In vacancy with 3 added H atoms near the amorphous HfO<sub>2</sub>/amorphous In<sub>2</sub>O<sub>3</sub> interface, in the amorphous In<sub>2</sub>O<sub>3</sub>, 3.0 Å away from interface 1
functional: r2SCAN
remark: one site in one model; one charge is only metastable; the glass itself may hold the carrier; the same calculation in HSE06 missed its lab check
transition level above valence band of amorphous In2O3 (+2/+1): 1.15 eV